{"compound": "amorphous gallium-zinc oxide (1:5 Ga:Zn)", "system": "Zn atom (bonded to 3 O at 1.88 to 1.90 Å), defect-free, quenched sample 4", "method": "r2SCAN with semicore states", "remark": "such values missed their lab check; a learned potential made the glass", "⁶⁷Zn quadrupole coupling constant (C_Q) [MHz]": 59.1}